Co native oxide surface model: wurtzite CoO(0001), 5.7 OH/nm², all bridging, H2O adsorbed on a full inhibitor layer of aniline (bound by aniline + OH* → C6H6N* + H2O; 3.6 per nm²), slab cell with a surface area of 1.40 nm² / r²SCAN+rVV10 (remark: includes a rearrangement of the surface) / closest O···Co contact, O of the molecule to Co of the surface: 2.01 Å / closest H···O contact, H of the molecule to O of the surface: 1.64 Å / closest H···N contact, H of the molecule to N of the surface: 1.80 Å / maximum adsorption-induced O–H bond stretching in the molecule: 4 % / net QTAIM (Bader) charge of the adsorbed species: 0.00 e
clean cobalt (0001) surface, acetic acid adsorbed, slab cell with a surface area of 0.84 nm² / r²SCAN+rVV10 / closest O···Co contact, O of the molecule to Co of the surface: 2.03 Å / maximum adsorption-induced O–H bond stretching in the molecule: 3 % / net QTAIM (Bader) charge of the adsorbed species: -0.06 e